Simulation summary

[r2SCAN] CaAgCl3 (space group P-31m) (remark: doubtful): hole mass (harmonic mean over directions) = 1.405 m_e
[TM] BaINSr (space group No. 164) (remark: doubtful): hole mass (harmonic mean over directions) = 3.917 m_e
[PBEsol] AgIn2Ga3S4Se4 (space group P2) (remark: doubtful: the gap is so narrow that the bands may be inverted): hole mass (harmonic mean over directions) = 0.791 m_e
[r2SCAN] Au4Fr4S3Se (space group No. 44): hole mass (harmonic mean over directions) = 0.919 m_e, highest zone-centre vibration of the computed cell = 333.5 cm⁻¹, energy of mixing from FrAuSe and FrAuS in the Cmcm structure = 0.994 meV/atom
[MS1] F3NSr3 (space group No. 11) (remark: doubtful): hole mass (harmonic mean over directions) = 4.982 m_e
[HSE06] Ba2CaO8Ta2 (space group No. 166) (remark: doubtful): hole mass (harmonic mean over directions) = 2.592 m_e
[GLLB-SC] SrSnS2 (space group Cm): hole mass (harmonic mean over directions) = 0.173 m_e
[MS-PBEl] CaO2S2Sr3 (space group No. 65): hole mass (harmonic mean over directions) = 1.023 m_e
[PBEsol] SSe2TeZn4 (space group No. 25): hole mass (harmonic mean over directions) = 0.236 m_e, shear modulus (Hill average) = 28.34 GPa, Young's modulus (Hill average) = 74.00 GPa, Poisson's ratio (Hill average) = 0.306, longitudinal speed of sound in a polycrystal = 4.385 km/s
[rSCAN] LiPbRhTi (space group No. 216): hole mass (harmonic mean over directions) = 0.862 m_e
[MS1] AlLaO8Ta2 (space group No. 65): hole mass (harmonic mean over directions) = 2.784 m_e
[LDA] SrMgO2 (space group P4/nmm) (remark: doubtful): hole mass (harmonic mean over directions) = 1.435 m_e
[PBEsol+D3(BJ)] AgAlTe2 (space group No. 84): hole mass (harmonic mean over directions) = 0.374 m_e
[TASK] Al3P3S3Tl2 (space group No. 6) (remark: doubtful): hole mass (harmonic mean over directions) = 1.632 m_e
[AM05] ILa3O4 (space group No. 123) (remark: doubtful): hole mass (harmonic mean over directions) = 2.111 m_e
[HSE06] Ca2O6SrW (space group No. 12) (remark: doubtful): hole mass (harmonic mean over directions) = 2.699 m_e